Simulation summary

| Crystal | Case | Functional | Remark | Result |
|---|---|---|---|---|
| a-In–Ga–Zn–O with cation ratio In:Ga:Zn = 5:1:3 | O atom (bonded to 2 In and 2 Zn at 1.91 to 2.27 Å), defect-free, quenched sample 2 | DFT (r2SCAN) | such values missed their lab check; a learned potential made the glass | ¹⁷O quadrupolar coupling constant C_Q 2.04 MHz; electric-field-gradient (EFG) asymmetry η 0.80 |
| amorphous InGaO_x (In/Ga = 3/1) | O atom (bonded to 3 In at 2.07 to 2.26 Å), defect-free, quenched sample 2 | LAK on r2SCAN geometries | such values missed their lab check; a learned potential made the glass | ¹⁷O quadrupolar coupling constant C_Q 2.30 MHz |